ωB97M-V/SMD//B3LYP-D4 predicts that the aqueous cleavage of the Ge-O bond of Ge(OH)F2-OSiH3 (a cluster model of SiGe's oxide) by HCl (3 further explicit waters, etchant at 1 mol/L, its parts already together, associative path) (remark: this method missed its lab check; the change with temperature is unreliable; another path, with a much lower barrier, may be taken instead) has a Δ‡G at 80 °C (greatest increase from the reactants or any preceding local minimum) of 34.8 kJ mol⁻¹ and a common logarithm of the transition-state theory (TST) rate per bond per second with 1 molar pre-associated etchant at 80 °C of 7.7.
r²SCAN+rVV10 predicts that a short-circuited TiN(111)/Hf₀.₅Zr₀.₅O₂(001)/TiN(111) capacitor with a polar Pca2_1 film and Ti-terminated electrodes (8 cation planes thick, ordered alloy, rock-salt TiN strained to fit the film, abrupt single-domain model, polarization counted from cubic fluorite, polarized from bottom to top, with one O vacancy between cation planes 2 and 3 from the bottom, on a site that is fourfold in the bulk, one per 79 Å², neutral cell, planes counted from the interface that the polarization points away from) (remark: not checked against measurements; the film became distorted at an interface) has a layer-resolved density of states at EF for cation layer 1 of 0.24 per eV per cation, a layer-resolved density of states at EF for cation layer 2 of 0.015 per eV per cation, a layer-resolved density of states at EF for cation layer 3 of 0.0027 per eV per cation, a layer-resolved density of states at EF for cation layer 4 of 0.00041 per eV per cation, a layer-resolved density of states at EF for cation layer 5 of 0.0013 per eV per cation and a layer-resolved density of states at EF for cation layer 6 of 0.016 per eV per cation.
rev-vdW-DF2//r²SCAN+rVV10 predicts that the etch step (*Ge)Ge(OH)3 + H2O(g) → *GeH + Ge(OH)4(g) (H2O breaking the last Ge-Ge back bond; once the site has reacted with 2 H2O) on H-terminated Ge(111) (one H per surface Ge atom) (1.25 nm² slab model) (remark: r2SCAN+rVV10 missed its lab check on barriers; may include the relief of strain in an etched pit) has a backward activation energy Ea,b (adsorbed products as reference) of 1.32 eV.
RPBE//r²SCAN+rVV10 gives the reaction Ga(CH3)3(g) → Ga(CH3)2* + CH3* (dissociative adsorption) at two neighbouring atoms of a step's edge (bare Si and bare Si) on otherwise H-saturated Si(001)(2×1) containing SB steps without rebonding (lateral cell area of 4.73 nm²) (remark: not checked against measurements; its electronic state is in doubt) an adsorption energy prior to reaction, negative for binding of 0.50 eV.
r²SCAN with a full core hole predicts that the O atom (of those within 4 Å) whose 1s level changes most at an O vacancy (charge 0) in amorphous Ga-Zn oxide (Ga:Zn = 1:2) (remark: such values missed their lab check; a learned potential made the glass; some sites include a lasting rearrangement of the glass) has a site-averaged oxygen K-edge X-ray absorption onset for the 5 atoms bound to 1 gallium and 3 zinc (taken at 0.25 Mb after 1 eV broadening and calibration to the experimental peak of ZnO) of 531.80 eV, a mean O K-edge absorption onset over the 8 sites bonded to 4 Zn (cross-section threshold 0.25 Mb, 1 eV broadening, calibrated to the measured ZnO peak) of 531.86 eV, an O K-edge NEXAFS centroid position (528 to 548 eV, broadened by 1 eV, energy axis calibrated on the experimental ZnO peak, mean of 28 absorbing sites) of 538.66 eV, a lowest of 28 site-resolved oxygen K-edge absorption centroids (taken from 528 to 548 eV, spectra broadened by 1 eV and calibrated to the experimental ZnO peak) of 538.28 eV, an O K-edge XANES centroid energy (max. of 28 sites, range 528–548 eV, broadening 1 eV, calibrated to the expt. ZnO peak) of 539.09 eV and a 1-standard-deviation spread in the center of gravity of the O K-edge absorption spectrum over 28 sites of 0.19 eV.
RPBE on r²SCAN+rVV10 geometries gives an orthorhombic (Pca2_1) Hf₀.₅Zr₀.₅O₂(001) ferroelectric capacitor with Ti(0001) electrodes at zero bias (8 cation planes thick, ordered alloy, hcp Ti strained to fit the film, abrupt single-domain model, polarization counted from cubic fluorite, polarized from bottom to top, with one O moved from the film's outermost layer into the electrode at the top interface, one per 79 Å², neutral cell) (remark: the same calculation in r2SCAN+rVV10 missed its lab check; the film became distorted at an interface) an energy cost of moving the O atom from the film into the electrode of -0.40 eV.
RPBE on r²SCAN geometries predicts that dissolved Na in NiSi2 [Fm-3m] (rich limits set by the pure elements or spontaneous vacancies, ignoring other compounds) (remark: the same calculation in r2SCAN missed its lab check) has an activation energy for Si-vacancy-mediated diffusion at equilibrium under Ni-rich conditions, referenced to the most stable site of 1.33 eV and an equilibrium activation energy Q for diffusion via Si vacancies in the Si-rich limit, measured from its lowest-energy site of 1.80 eV.
RPBE on r²SCAN geometries predicts that palladium diffusing by the vacancy mechanism in hexagonal NbSi₂ [P6₂22] (occupying the Si lattice site, associated with a missing Si atom) (remark: not checked against measurements; activation energies built on it missed their lab check) has an energy barrier for migration parallel to [001] of 0.90 eV, an upper bound on the barrier to 3D long-range migration, Em of 1.20 eV and a peak energy of the highest impurity–vacancy exchange step, measured from the most strongly bound impurity–vacancy pair of 0.90 eV.